{"formula": "bare Al(111)", "case": "recoil ejection of Al from the surface, kick 50° from the outward normal at a random open azimuth to the Al atom, which has 9 Al-Al bonds to the surface and is outermost, 0.83 nm² cell at 0 K, one trajectory after a recoil of 6.658 eV", "xc": "r2SCAN molecular dynamics", "maximum restoring force on the Al atom [eV/Å]": 1.18, "outward z-displacement of Al at max. force [angstrom]": 2.76, "angle between the flight direction and the surface normal as the Al comes clear [deg]": 51, "parallel kinetic energy E_∥ of Al on clearing the surface [eV]": 0.73, "slab kinetic energy as the Al atom clears the surface [eV]": 0.73, "max atomic displacement (slab atoms, at the time of Al escape) [angstrom]": 0.46}